1. Hf3Ta2Ga4 in P63/mcm: r2SCAN mass density 12.36 g cm⁻³, E_hull (compound itself excluded from the hull) 40 meV/atom, cohesion energy 5.63 eV/atom, DOS at the Fermi level 0.58 per eV per atom